unsupported 8-cation-layer (011) slab cleaved from ferroelectric o-Hf0.5Zr0.5O2 (Pca21), P ∥ c, alternating Hf/Zr planes, 3 H2O(ads)/37 Å² on each face
functional: PBEsol on r2SCAN+rVV10 geometries
remark: the same calculation in r2SCAN+rVV10 missed its lab check; includes the effect of the field from its faces' net charge; the bare film is only metastable
binding energy per adsorbed H2O relative to the pristine film (negative for favorable binding): -1.346 eV